Within SevenNet-0 (machine-learned potential), a neutral Sr-on-Al antisite (Sr<sub>Al</sub>) in SrAl<sub>2</sub>S<sub>4</sub> (No. 66) (28-atom cell, chemical potentials of the pure elements) is found to have a formation energy of 0.7 eV. Within DFT (LDA), a neutral vacancy on the O sublattice (V<sub>O</sub>) (site 10 of 14) in alpha-Y<sub>2</sub>Si<sub>2</sub>O<sub>7</sub> (No. 2) (44-atom cell, chemical potentials of the pure elements) (remark: doubtful: it includes the strain energy of another functional's geometry) is found to have a formation energy of 6.3 eV. Within MS0, a neutral Ni-on-Cu antisite (Ni<sub>Cu</sub>) in NiAgCu<sub>2</sub> (No. 123) (32-atom cell, chemical potentials of the pure elements) (remark: doubtful: it includes the strain energy of another functional's geometry) is found to have a formation energy of 0.4 eV. A neutral Se-on-S antisite (Se<sub>S</sub>) (site 2 of 5) in Pb<sub>5</sub>Sn<sub>2</sub>S<sub>5</sub>Se<sub>2</sub> (No. 8) (42-atom cell, chemical potentials of the pure elements) was studied in PET-OMat-S (machine-learned potential), where its formation energy equals 0.0 eV. Within PET-MAD-S 1.6+D3(BJ) (machine-learned potential), a neutral vacancy on the Zn sublattice (V<sub>Zn</sub>) in Cd<sub>3</sub>ZnSTe<sub>3</sub> (No. 38) (32-atom cell, chemical potentials of the pure elements) is found to have a formation energy of 1.6 eV. Within DFT-PBEsol, a neutral vacancy on the Ti sublattice (V<sub>Ti</sub>) in TiTaC<sub>2</sub> (No. 123) (32-atom cell, chemical potentials of the pure elements) is found to have a formation energy of 6.8 eV. Within SG4, a neutral Zn-on-Y antisite (Zn<sub>Y</sub>) in Y<sub>2</sub>AuZn<sub>7</sub> (No. 115) (30-atom cell, chemical potentials of the pure elements) (remark: doubtful: it includes the strain energy of another functional's geometry) is found to have a formation energy of 3.0 eV. A neutral vacancy on the Sn sublattice (V<sub>Sn</sub>) (4-fold site) in Ca<sub>2</sub>Pt<sub>4</sub>ZnSn<sub>3</sub> (No. 115) (30-atom cell, chemical potentials of the pure elements) was studied in SG4 (remark: doubtful: it includes the strain energy of another functional's geometry), where its formation energy equals 2.3 eV.